First-principles data

At the BEEF-vdW level, Cr₂Ir in Cmcm, #63 shows a density of states within about 0.2 eV of the Fermi energy of 1.249 states/eV per atom.
At the HSE level, YZrTe in P4/nmm, #129 (on the lattice of ScZrTe) shows a density of states within about 0.2 eV of the Fermi energy of 0.448 states/eV per atom.